cubic GaP, Rh dopant on a Ga site (Rh<sub>Ga</sub>) by DD-RSH-CAM → distance from the Rh atom to its nearest neighbour, P (charge +2) 2.26 Å, displacement of the Rh atom from the lattice site (charge +2) 0.09 Å, distance from the Rh atom to its nearest neighbour, P (charge +1) 2.27 Å, displacement of the Rh atom from the lattice site (charge +1) 0.03 Å, distance from the Rh atom to its nearest neighbour, P (charge 0) 2.25 Å, displacement of the Rh atom from the lattice site (charge 0) 0.25 Å
ordered In<sub>0.25</sub>Al<sub>0.75</sub>P (P-43m, cubic), Rh dopant on an In site (Rh<sub>In</sub>), chemically ordered alloy by DD-RSH-CAM → distance from the Rh atom to its nearest neighbour, P (charge +2) 2.27 Å, displacement of the Rh atom from the lattice site (charge +2) 0.02 Å, distance from the Rh atom to its nearest neighbour, P (charge +1) 2.29 Å, displacement of the Rh atom from the lattice site (charge +1) 0.08 Å, distance from the Rh atom to its nearest neighbour, P (charge 0) 2.33 Å, displacement of the Rh atom from the lattice site (charge 0) 0.01 Å
ordered Ga<sub>0.25</sub>Al<sub>0.75</sub>P (P-43m, cubic), Rh dopant on an Al site (Rh<sub>Al</sub>), chemically ordered alloy by DFT-r2SCAN → distance from the Rh atom to its nearest neighbour, P (charge +2) 2.28 Å, displacement of the Rh atom from the lattice site (charge +2) 0.02 Å, distance from the Rh atom to its nearest neighbour, P (charge +1) 2.30 Å, displacement of the Rh atom from the lattice site (charge +1) 0.06 Å, distance from the Rh atom to its nearest neighbour, P (charge -1) 2.35 Å, displacement of the Rh atom from the lattice site (charge -1) 0.01 Å